r2SCAN gives CuPt-type InGaP2 an electron effective mass m* of 0.12 m₀. Experimentally, InGaP2 (partially ordered, R3m) has an electron mass of 0.08 m_e (film, from linear shift of interface free-electron to acceptor line in GaAs/InGaP2 heterostructure, magneto-photoluminescence).
HSE06 with spin-orbit coupling where it matters predicts that TlI (Cmcm) has an electron effective mass m* of 0.39 m₀.